Calculated properties

Within r2SCAN, an O atom (bonded to 1 In, 1 Ga and 1 Zn; to 1 In, 1 Ga and 2 Zn without the defect; 3.39 Å from the defect) at an O vacancy (charge +2; the missing O was bonded to 4 Zn; nearest metals Zn at 2.3 Å, Zn at 2.4 Å, Zn at 2.4 Å, Zn at 3.3 Å and Zn at 3.4 Å) in a-InGaZnO₄ (remark: not checked against measurements; a learned potential made the glass; without the cell's charged background, about 0.2 eV higher per unit of positive charge; with the core hole its sign may differ) is found to have an initial-state O 1s binding-energy shift (relative to its element's mean in the defect-free film) of -0.31 eV and an initial-state O 1s binding-energy shift (relative to the same atom without the defect) of -0.24 eV. An O atom (bonded to 2 In and 1 Ga; 1.96 Å from the defect) at an O vacancy (charge +2; the missing O was bonded to 1 In and 2 Ga; nearest metals In at 2.3 Å, Ga at 2.3 Å, Ga at 2.4 Å, In at 2.9 Å and In at 3.4 Å) in amorphous InGaZnO_x (In/Ga/Zn molar ratio 3/2/1) was studied in LAK on r2SCAN geometries (remark: such values missed their lab check; a learned potential made the glass; includes a lasting rearrangement of the glass; the sign means little, as η is near 1), where its quadrupole coupling C_Q of ¹⁷O equals 5.12 MHz. Within RPBE on r2SCAN+rVV10 geometries, an MFM capacitor at 0 V (ferroelectric: Pca21 Hf₀.₅Zr₀.₅O₂ (111), both electrodes: Pt (111)) (6 cation planes thick, ordered alloy, fcc Pt strained to fit the film, abrupt single-domain model, polarization counted from cubic fluorite, with 1 O removed for each outermost cation at its top interface, polarized away from the top interface) (remark: not checked against measurements) is found to have an out-of-plane electric field in the film (negative if it opposes the polarization) of 4.6 MV/cm. initially bare m-ZrO₂(-111) after adsorption of 3.0 HCl/nm² (1.33 nm² slab cell) was studied in r2SCAN+rVV10 (remark: a rebuilt layer, which a real surface needn't reach; from a provisional projection), where its mean ICOHP of the intact back bonds to Zr before the modification (surface O bonded to 1 H of the added atoms) equals -6.47 eV and its mean ICOHP of the intact back bonds to Zr after the modification (surface O bonded to 1 H of the added atoms) equals -4.00 eV. The vacancy–Ta complex (Va_{O}–Ta_{Hf}) in HZO (HfZrO₄) (Pc) (ferroelectric orthorhombic phase with alternating (001) planes of Hf and Zr, q = 0, S = 1/2, at the O site neighboring 2 Hf and 2 Zr at 2.19 Å on average, near-C1 symmetry) was studied in PBEsol on HSE06 geometries, where its net spin on all the Hf atoms equals 0.07 electrons, its net spin on all the O atoms equals 0.27 electrons, its net spin on all the Ta atoms equals 0.45 electrons and its net spin on all the Zr atoms equals 0.21 electrons. A Zn atom (bonded to 4 O; to 5 O without the defect; 3.29 Å from the defect) at an O vacancy (charge +2; the missing O was bonded to 1 Ga and 3 Zn; nearest metals Zn at 2.1 Å, Zn at 2.3 Å, Zn at 2.5 Å, Ga at 3.1 Å and Zn at 3.3 Å) in amorphous Ga-Zn oxide (Ga:Zn = 1:2) was studied in HSE06 on r2SCAN geometries (remark: such values missed their lab check; a learned potential made the glass; includes a lasting rearrangement of the glass), where its quadrupole coupling C_Q of ⁶⁷Zn equals 34.4 MHz. Within PBE0-D3(BJ)//ωB97X-D3(BJ), the exchange reaction TaH₃Br₂(g) + SiH₄(g) → TaH₄Br(g) + SiH₃Br(g) (remark: not checked against measurements) is found to have a reaction enthalpy at 298 K of 123.2 kJ/mol. Within r2SCAN+rVV10//rev-vdW-DF2, the CH₃CHC/Rh(100) adsorption system (remark: the same calculation in rev-vdW-DF2 missed its lab check) is found to have a formation energy (against CH4(g) and H2(g)) of 1.98 eV. Within rev-vdW-DF2, the band of the rock of NH2 bonded to Si (the higher in wavenumber of 2 such; one mode per cell) at the reacting site after the step Ru(dmbd)(CO)3 → Ru(dmbd)(CO)2* + CO (dmbd = 2,3-dimethylbutadiene) on β-Si₃N₄(0001) surface terminated with 6.0 NH₂ and 6.0 NH per nm² (1.5 nm² per periodic cell) (remark: such values missed their lab check in r2SCAN+rVV10; the product may have lower forms; less sure, as it couples to atoms that were held) is found to have a harmonic wavenumber of 882 cm-1. An O atom (bonded to 2 Ga; 3.06 Å from the defect) at interstitial H (charge -1; as H on metal; nearest metals Ga at 1.7 Å, Ga at 1.8 Å, Ga at 2.8 Å, Ga at 3.0 Å and Ga at 3.6 Å) in amorphous gallium-zinc oxide (5:1 Ga:Zn) was studied in HSE06 on r2SCAN geometries (remark: such values missed their lab check; a learned potential made the glass; usually not the lowest form at this charge; includes a lasting rearrangement of the glass; the sign means little, as η is near 1), where its quadrupole coupling C_Q of ¹⁷O equals -4.70 MHz. As on Si's site with added H near the interface of SiO2 on Si0.75Ge0.25(001) strained to Si (3.5 Å deep in Si₀.₇₅Ge₀.₂₅, measured from interface 1) was studied in HSE06 (remark: one site in one model; this method missed its lab check), where its isotropic As-75 hyperfine coupling of the atom with the most spin (charge state +1) equals 414.3 MHz. the H_i defect in amorphous In-Ga-Sn-Zn oxide (In:Ga:Sn:Zn = 2:1:1:2) (mean of 3 sites with 1 Ga coordinating the site, EF at the conduction band bottom, against ½H₂) was studied in HSE06 (remark: a learned potential made the glass; not checked against measurements), where its formation energy (charge -1, counting only the hydride at -1) equals 1.41 eV. An O atom (bonded to 1 Ga and 2 Zn; to 1 Ga and 3 Zn without the defect; 3.38 Å from the defect) at interstitial H (charge +1; as a hydroxyl; nearest metals Zn at 2.5 Å, Zn at 2.5 Å, Ga at 2.7 Å, Zn at 2.9 Å and Zn at 3.3 Å) in amorphous Ga-Zn oxide (Ga:Zn = 1:5) was studied in HSE06 on r2SCAN geometries (remark: such values missed their lab check; a learned potential made the glass), where its quadrupole coupling C_Q of ¹⁷O equals 4.94 MHz. Within PBEsol on HSE06 geometries, the F–Ca complex (F_{N}–Ca_{Ga}) in gallium nitride (GaN) (charge 0, spin 1/2, about C1 symmetry, nucleus: Ca with 1 F at 2.18 Å and 3 N at 2.21 to 2.24 Å, part of the defect, 3.12 Å from the atom with the most spin) (remark: this charge is never the stable one) is found to have a quadrupole coupling eQVzz/h of ⁴³Ca of -1.98 MHz and a net spin on the atom (in its Voronoi cell) of 0.069 electrons. Nd-substituted polar orthorhombic ZrO₂ with Nd on 6.25% of cation sites and 1.56% of the O sites vacant to compensate it ((001) film, -2% biaxial strain, one Zr₃₀Nd₂O₆₃ SQS) was studied in r2SCAN (remark: not checked against measurements), where its lattice constant a equals 5.205 Å, its lattice constant b equals 4.994 Å and its lattice constant c equals 5.205 Å. Within rev-vdW-DF2 on r2SCAN+rVV10 geometries, the reaction Ge-S + H2 → Ge-H + H-S of one molecule with one Ge-S bond in GeS₂ (amorphous) (attack on the Ge of an GeS4 unit at one 2.25 Å bond chosen for a low saddle point, leaving S shared by 2 Ge with a bridging angle of 104°) (remark: barely checked against measurements; a learned potential made the glass; other bonds change too; probably about 0.2 eV too low, to judge by coupled cluster on molecules; the highest of 2 saddles; the molecule is no longer intact at the start; a higher saddle may lie on the way) is found to have an activation barrier (from the molecule's lowest state beside the bond) of 0.86 eV. A surface N atom (bonded to 3 Al, and to Hf of the adsorbate; 0.1 Å above the adsorbate-free surface's top heavy atom) beside intact adsorbed Hf(NEtMe)4 on bare AlN (10-10) substrate (adsorbate coverage of 0.59 per nm²) was studied in r2SCAN ΔSCF on r2SCAN+rVV10 geometries (remark: its lab check passed, but had no case like this; partly dissociated, with a bond stretched by over 18%; at best metastable, as a reacted form is lower), where its core-level N 1s binding energy (from the vacuum level of the adsorbate-free surface, calibrated to one measured line) equals 401.49 eV, its core-level N 1s binding-energy shift (relative to the substrate's own line) equals 0.38 eV, its initial-state part of the N 1s shift (relative to the substrate's own line) equals 0.64 eV and its final-state (screening) part of the N 1s shift (relative to the substrate's own line) equals -0.26 eV. the first transition state in the aqueous cleavage of the Ti-O bond of Ti(OH)F2-OTi(OH)3 (a cluster model of TiO2) by H3PO4 (3 further explicit waters, etchant at 1 mol/L, a path on which the metal first binds the new group; at this point: Ti-O forms) was studied in ωB97M-V/SMD//B3LYP-D4, where its Ti-O Wiberg bond order (bond to the leaving group) equals 0.82, its intrinsic atomic orbital charge on the central Ti equals 1.59 e, its intrinsic atomic orbital charge on the leaving O equals -0.69 e and its Ti-O Wiberg bond order (forming bond) equals 0.10. Within transition-state theory on HSE06-D3(BJ)//r2SCAN+rVV10, the etch step (*Si)GeCl3 → *SiCl + GeCl2(g) (GeCl2 leaving; once the site has reacted with 2 Cl2) on Si0.5Ge0.5(100)-(2×1), with one Cl on each dimer atom (at the Ge that starts bonded to Cl at 2.18, Cl at 2.18, Cl at 2.20, Cl at 2.77 and Si at 2.53 Å, whose 2.18 Å bond breaks, whose 2.53 Å bond breaks, 1.22 nm² cell) (remark: r2SCAN+rVV10 missed its lab check on barriers; a lower path may exist; includes the strain of a crowded layer; one random arrangement of the alloy) is found to have a log10 of the rate constant of crossing the barrier in s⁻¹ (25 °C) of 6.0, a log10 of the rate constant of crossing the barrier in s⁻¹ (250 °C) of 9.0 and a log10 of the rate constant of crossing the barrier in s⁻¹ (600 °C) of 10.6. Fe diffusion via vacancies in Ta₂AlC (P6₃/mmc) (substitutional on the Al site, paired with V_Al) was studied in PBEsol on r2SCAN geometries (remark: not checked against measurements; activation energies built on it missed their lab check), where its migration barrier (within the (001) plane) equals 0.82 eV and its top of the highest hop in which the guest moves (above the lowest guest-vacancy pair) equals 0.82 eV. Within DLPNO-CCSD(T)/CBS//B3LYP-D4 plus ωB97M-V/SMD solvation, aqueous H₂O₂ oxidation of Si–H in Si(SiH₃)₂F-H with F⁻ present, a cluster model of Si (3 more explicit waters, c(etchant) = 1 mol/L, etchant preassembled, oxidation in multiple steps) (remark: this method missed its lab check; the change with temperature is unreliable) is found to have a log10 of the Eyring rate per bond in s⁻¹ (80 °C, 1 mol/L of preassociated etchant) of 0.5. Within r2SCAN+rVV10, the reaction Si-C + CH3OH → Si-OCH3 + H-C of one molecule with one Si-C bond in a-SiOCN (11 at.% H, Si₄₀O₄₀N₁₈C₁₀H₁₄ supercell) (at one 1.86 Å bond picked as typical, with the attacked Si bonded to 2 O, 1 N and 1 C, and the leaving C to 2 H and 2 Si at angles of 109°, 110° and 112° to the bond, before the molecule comes) (remark: the glass is a bond-switching model) is found to have a Bader charge of the attacked Si of 3.12 e and a Bader charge of the leaving C of -1.48 e. Within r2SCAN, a C dopant on a Zn site in sphalerite (zinc sulfide) is found to have a Bader charge of the C atom (defect charge +2) of -0.34 e, a Bader charge of the C atom (defect charge +1) of -0.28 e, a Bader charge of the C atom (defect charge 0) of -0.54 e, a Bader charge of the C atom (defect charge -1) of -0.53 e and a Bader charge of the C atom (defect charge -2) of -0.72 e. Within optB88-vdW//rev-vdW-DF2, the reaction CH3CH(CH3)OH* → CH3C(CH3)OH* + H* on Mo(110) precovered with 10.7 O per nm² (1.12 nm² cell) (remark: the same calculation in rev-vdW-DF2 missed its lab check on clean surfaces' barriers; the layer has a lower arrangement that the search missed; any barrier to entering the layer is left out) is found to have an energy of the transition state relative to the gas-phase reactant of 0.04 eV.